{"compound": "trigonal TiSe2(0001) on orthorhombic LaYO3(110)", "method": "r2SCAN+rVV10 with HSE06 band edges", "remark": "this method failed a lab check: a barrier's change between two metals on one substrate", "electron Schottky barrier [eV]": 5.44, "hole Schottky barrier [eV]": 0.917}
{"compound": "monoclinic Cu2SiSe3(010) grown on monoclinic SrNb2O6(010)", "method": "r2SCAN+rVV10", "work of interfacial separation [J/m^2]": 0.682, "shortest nearest-neighbour distance across the interface [angstrom]": 1.67, "interfacial dipole shift [eV]": 1.00}